* BeGaB3O7 (space group Pnna, No. 52), (102) surface plane: DFT (r2SCAN) surface energy 1.38 J/m²
* Ba16HgHf3O24 (space group P-1, No. 2): r2SCAN0 formation energy -2.86 eV per atom
* BaSrSc6Ta2Os6Sb2 (space group P4mm, No. 99): DFT (r2SCAN) computed band gap 0.00 eV
* Ba4Sr5Mn8TiO27 (space group R3m): DFT (r2SCAN) density 5.48 g/cm³